First-principles data

When indium replacing tin (In_Sn) in La3Ag4Sn2Ge2 [C2/m] (1 out of 6) is calculated with HSE06, the density of states within about 0.4 eV of the Fermi energy is 0.261 states/eV per atom.